We ran r2SCAN on NiAuIn intermetallic (#156) and found that its theoretical electronic band gap is 0.00 eV.